[DD-RSH-CAM] AlB3N4 (space group P-43m), -1.5% uniaxial strain along [110]: calculated band gap Eg = 5.68 eV
[r²SCAN+rVV10] trigonal PbZnTe2 (space group P3m1): min. optical phonon freq. at Γ (imag. as negative) = 16.30 cm^-1
[r²SCAN+D3(BJ)-ATM] monoclinic LaNbO4, -2% equibiaxial strain in (010): mean electronic dielectric constant ε∞ = 4.454, orientationally averaged refractive index in the long-wavelength limit = 2.111; vs measured: unstrained LaNbO4 (C2/c): refractive index = 2.087 (at 589 nm, least principal value)
[HSE] rhombohedral K2InBiCl6 (space group R3), shear strain of +2.25% between the [11-20] and [0001] directions: calculated band gap Eg = 3.08 eV
[PET-OMAD-S (machine-learned potential)] Mo6PtAg (space group Pm-3): min. optical phonon freq. at Γ (imag. as negative) = 88.18 cm^-1
[r²SCAN] MgSnBr6 (space group R-3), -3% biaxial strain in the (0001) plane: min. optical phonon freq. at Γ (imag. as negative) = 55.66 cm^-1, mean electronic dielectric constant ε∞ = 4.570, orientationally averaged refractive index in the long-wavelength limit = 2.138
[HSE] trigonal CsInW2O8 (space group P-3m1): calculated band gap Eg = 6.34 eV
[r²SCAN+D3(BJ)] rhombohedral ordered In0.2Ga0.8Sb (space group R3m), pressure: 6 GPa: calculated band gap Eg = 0.48 eV
[GGA-PBEsol] hexagonal Au5Ag (space group P-62m), shear strain of +2.25% between the [0001] and [11-20] directions (remark: without LO-TO splitting): highest Γ-point phonon frequency = 156 cm^-1
[PBEsol+DMFT] Cd2TiSe2S2 (space group Fmm2), on the lattice of Cd2SnSe2S2: maximum PM-phase persistent d-shell moment = 0.000 Bohr magnetons, largest instantaneous d-shell magnetic moment = 1.471 Bohr magnetons
[r²SCAN] rock-salt BaO (space group Fm-3m), pressure: 2 GPa: atomic volume = 20.8 A^3/atom
[r²SCAN] orthorhombic Ca2FeCo3Si4 (space group C222): density = 4.745 g/cm^3, avg. NN distance rNN = 2.403 Å, unit-cell parameter a = 5.507 Å, cell length b = 9.813 Å, c = 5.507 Å, mean interatomic distance between iron and its 4 nearest neighbouring atoms = 2.235 Å
[MACE-MPA-0 (machine-learned potential)] cubic WIrTiAl (space group F-43m) (remark: without LO-TO splitting): highest Γ-point phonon frequency = 293 cm^-1
[r²SCAN+SOC] tetragonal Zr4CuZn (space group P4/mmm): calculated band gap Eg = 0.00 eV
[PET-OMAD-S (machine-learned potential)] tetragonal ordered BeSe0.25Te0.75 (space group P-4m2): bulk modulus B = 63 GPa
[HSE] ZrNb2Si2 (space group P4/mbm): N(E) within ~0.2 eV of EF = 0.182 states/eV per atom, arithmetic mean of the Voigt and Reuss shear moduli = 130.3 GPa, VRH-averaged elastic modulus E = 317.8 GPa, stiffness matrix element C11 = 388.3 GPa, stiffness matrix element C12 = 91.92 GPa, stiffness matrix element C13 = 104.0 GPa